First-principles data

1. gas-phase reaction Al(N(CH3)2)2I → Al(N(CH3)2)2 + I: a collision-limit estimate on r²SCAN-D4//PBE0-D3(BJ) with Lindemann falloff (remark: not checked against measurements) log10 of the upper-bound first-order rate constant (s⁻¹) at 300 °C under 100 Pa of N2 -14.7